Computed values

[LDA] DyYN2 (dysprosium yttrium nitride) (space group P4/mmm): density of electronic states g(E) within roughly 0.2 eV on either side of the Fermi level = 3.150 states/eV per atom, avg. Fermi velocity vF = 0.365 10⁵ m/s, spin polarisation of the electronic states near the Fermi level = -98.62 %, largest single-site spin moment (m_max) = 4.923 μ_B
[GGA-PBE] Sc3InAl2N6 (scandium indium aluminum nitride) (space group P4mm): average electron effective mass = 0.25 m_e
[GGA-PBEsol] RhAl5 intermetallic (space group Amm2), -1.5% uniaxial strain along [010]: mean atomic volume = 15.0 Å^3/atom
[AM05] hexagonal Laves phase Fe2Sc, no spin: density of electronic states g(E) within roughly 0.4 eV on either side of the Fermi level = 1.495 states/eV per atom